Calculated properties

compound & space group & theory & average volume per atom [Å^3/atom] \\
\hline
Si5C & Imm2 & PET-OMat-S (machine-learned potential) & 16.5 \\
ZrW6 & Fmmm & EAM (force field) & 16.5 \\